First-principles data

Pd at the Σ5 (310)[001] symmetric tilt grain boundary in fcc Ir, one solute atom per 0.94 nm² | RPBE (remark: the same calculation in r2SCAN missed its lab check) | segregation energy from a substitutional site in bulk Ir (negative if bound) (most stable site): -0.59 eV